DFT results

With HISS, we obtain for orthorhombic carbon dioxide (Pbcn) (remark: doubtful: it includes the strain energy of another functional's geometry) an energy relative to the Pa-3 phase of 11.84 meV atom⁻¹.